Simulation summary

Q: What does RPBE + a wind-force scattering model give for the exchange of a solute Mg atom with a neighboring Mo vacancy in Mo (space group Im-3m) (jump distance 2.73 Å, fractional displacement (0.5, 0.5, 0.5)) (remark: the same calculation in r2SCAN missed its lab check; the calculated sign isn't robust; its sign is often wrong in transition metals)?
A: The electron-wind coefficient K, the wind's effective charge times the resistivity (negative if pushed along the electron flow) (current along the jump) is 20 μΩ cm.

Q: What does r2SCAN + a wind-force scattering model give for the exchange of a solute In atom with a neighboring Ta vacancy in Ta (space group Im-3m) (jump distance 2.86 Å, fractional displacement (0.5, 0.5, 0.5)) (remark: this method missed its lab check; its sign is often wrong in transition metals)?
A: The electron-wind coefficient K, the wind's effective charge times the resistivity (negative if pushed along the electron flow) (current along the jump) is 82 μΩ cm.

Task: estimate the RPBE + a wind-force scattering model result for the exchange of a solute Co atom with a neighboring Ru vacancy in Ru (space group P6$_{3}$/mmc) (jump distance 2.7 Å, fractional displacement (1, 1, 0)) (remark: the same calculation in r2SCAN missed its lab check; the functionals differ widely; its sign is often wrong in transition metals).
Answer: electron-wind coefficient K, the wind's effective charge times the resistivity (negative if pushed along the electron flow) (current along the jump) 74 μΩ cm

Q: What does r2SCAN + a wind-force scattering model give for the exchange of a solute Sn atom with a neighboring W vacancy in W (space group Im-3m) (jump distance 2.74 Å, fractional displacement (0.5, 0.5, 0.5)) (remark: this method missed its lab check; its sign is often wrong in transition metals)?
A: The electron-wind coefficient K, the wind's effective charge times the resistivity (negative if pushed along the electron flow) (current along the jump) is 41 μΩ cm.

Q: What does LAK + a wind-force scattering model give for the exchange of a host Os atom with a neighboring Os vacancy in OsSi (space group Pm-3m) (jump distance 2.94 Å, fractional displacement (1, 0, 0)) (remark: the same calculation in r2SCAN missed its lab check; the scattering model may not suit this case; its sign is often wrong in transition metals)?
A: The electron-wind coefficient K, the wind's effective charge times the resistivity (negative if pushed along the electron flow) (current along the jump) is -637 μΩ cm.

Task: estimate the LAK + a wind-force scattering model result for the jump of one host Mo atom into a neighboring Mo vacancy in Mo3Si (space group Pm-3n) (2.99 Å jump with fractional vector 0.5, 0.25, -0.25) (remark: the same calculation in r2SCAN missed its lab check; its sign is often wrong in transition metals).
Answer: electron-wind coefficient K, the wind's effective charge times the resistivity (negative if pushed along the electron flow) (current along the jump) -66 μΩ cm

Task: estimate the PBEsol + a wind-force scattering model result for the jump of one solute In atom into a neighboring Al vacancy in Al (space group Fm-3m) (2.83 Å jump with fractional vector 0, 0.5, 0.5) (remark: the same calculation in r2SCAN missed its lab check).
Answer: electron-wind coefficient K, the wind's effective charge times the resistivity (negative if pushed along the electron flow) (current along the jump) -91 μΩ cm

Task: estimate the RPBE + a wind-force scattering model result for the jump of one solute Ir atom into a neighboring Au vacancy in Au (space group Fm-3m) (2.92 Å jump with fractional vector 0, 0.5, 0.5) (remark: the same calculation in r2SCAN missed its lab check; may depend on the cell's size).
Answer: electron-wind coefficient K, the wind's effective charge times the resistivity (negative if pushed along the electron flow) (current along the jump) -405 μΩ cm

Task: estimate the RPBE + a wind-force scattering model result for the jump of one host Cu atom into a neighboring Cu vacancy in CuAl (space group C2/m) (2.62 Å jump with fractional vector 0.13, -0.5, -0.01, from the 4i Cu site whose nearest neighbor is Al at 2.38 Å to the 4i Cu site whose nearest neighbor is Al at 2.49 Å, cell with β = 125°) (remark: the same calculation in r2SCAN missed its lab check).
Answer: electron-wind coefficient K, the wind's effective charge times the resistivity (negative if pushed along the electron flow) (current along the jump) -78 μΩ cm

Task: estimate the r2SCAN + a wind-force scattering model result for the exchange of a host Si atom with a neighboring Si vacancy in Ni$_{2}$Si (space group Pnma) (jump distance 3.11 Å, fractional displacement (-0.5, 0, 0.27)) (remark: this method missed its lab check; may depend on the cell's size; its sign is often wrong in transition metals).
Answer: electron-wind coefficient K, the wind's effective charge times the resistivity (negative if pushed along the electron flow) (current along the jump) 120 μΩ cm, electron-wind coefficient K, the wind's effective charge times the resistivity (negative if pushed along the electron flow) (current along a) 62 μΩ cm and electron-wind coefficient K, the wind's effective charge times the resistivity (negative if pushed along the electron flow) (current along c) 217 μΩ cm

Task: estimate the r2SCAN + a wind-force scattering model result for the exchange of a host Si atom with a neighboring Si vacancy in Hf$_{2}$Si (space group I4/mcm) (jump distance 2.59 Å, fractional displacement (0, 0, -0.5)) (remark: this method missed its lab check; the scattering model may not suit this case; its sign is often wrong in transition metals).
Answer: electron-wind coefficient K, the wind's effective charge times the resistivity (negative if pushed along the electron flow) (current along the jump) 352 μΩ cm

Q: What does LAK + a wind-force scattering model give for the exchange of a host Zr atom with a neighboring Zr vacancy in ZrSi (space group Cmcm) (jump distance 3.38 Å, fractional displacement (-0.5, -0.21, -0.5)) (remark: the same calculation in r2SCAN missed its lab check; its sign is often wrong in transition metals)?
A: The electron-wind coefficient K, the wind's effective charge times the resistivity (negative if pushed along the electron flow) (current along the jump) is 159 μΩ cm.

Q: What does LAK + a wind-force scattering model give for the exchange of a solute Ti atom with a neighboring Nb vacancy in Nb (space group Im-3m) (jump distance 2.86 Å, fractional displacement (0.5, 0.5, 0.5)) (remark: the same calculation in r2SCAN missed its lab check; its sign is often wrong in transition metals)?
A: The electron-wind coefficient K, the wind's effective charge times the resistivity (negative if pushed along the electron flow) (current along the jump) is 71 μΩ cm.

Q: What does RPBE + a wind-force scattering model give for the exchange of a host Cu atom with a neighboring Cu vacancy in CuAl$_{2}$ (space group I4/mcm) (jump distance 4.24 Å, fractional displacement (-0.5, -0.5, 0)) (remark: the same calculation in r2SCAN missed its lab check; the jump passes through an intermediate minimum)?
A: The electron-wind coefficient K, the wind's effective charge times the resistivity (negative if pushed along the electron flow) (current along the jump) is -99 μΩ cm.

Task: estimate the r2SCAN + a wind-force scattering model result for the exchange of a host Si atom with a neighboring Si vacancy in VSi$_{2}$ (space group P6$_{2}$22) (jump distance 2.56 Å, fractional displacement (0.33, 0.65, 0)) (remark: this method missed its lab check; the calculated sign isn't robust; its sign is often wrong in transition metals).
Answer: electron-wind coefficient K, the wind's effective charge times the resistivity (negative if pushed along the electron flow) (current along the jump) 6 μΩ cm

Q: What does PBEsol + a wind-force scattering model give for the exchange of a host Si atom with a neighboring Si vacancy in TiSi$_{2}$ (space group Fddd) (d = 2.52 Å, Δr = (0.25, 0.07, 0.25) in fractional coordinates, a < b < c setting) (remark: the same calculation in r2SCAN missed its lab check; its sign is often wrong in transition metals)?
A: The electron-wind coefficient K, the wind's effective charge times the resistivity (negative if pushed along the electron flow) (current along the jump) is -32 μΩ cm.